Calculated properties

Ti₃Hf₃N₅ [C2/m]
functional: r²SCAN
E_f: -1.76 eV/atom

La₃O₈ [Cm]
functional: r²SCAN
E_f: -2.45 eV/atom